Calculated properties

gaseous SiCl2(NH3), name: amminedichlorosilicon; binary-encounter-Bethe (BEB) theory on G0W0 levels//ωB97X-D3(BJ) (remark: not checked against measurements); Maxwellian-averaged ionization rate coefficient at an electron temperature of 2 eV: 6.1e-16 m³/s; Maxwellian-averaged ionization rate coefficient at an electron temperature of 3 eV: 4.3e-15 m³/s; Maxwellian-averaged ionization rate coefficient at an electron temperature of 5 eV: 2.4e-14 m³/s; Maxwellian-averaged ionization rate coefficient at an electron temperature of 10 eV: 1.1e-13 m³/s